With HSE06, we obtain for an O$_{i}$ center in hexagonal InN (q = +1, 1 unpaired spin) (remark: from a small supercell, whose images affect the defect strongly; rough, as an atom is too loosely held to be harmonic) an O–N stretching force constant for the nearest N atom of 37.2 eV/Å² and an O–In bond-stretching stiffness for each of the 2 In atoms closest to O of 4.9 eV/Å².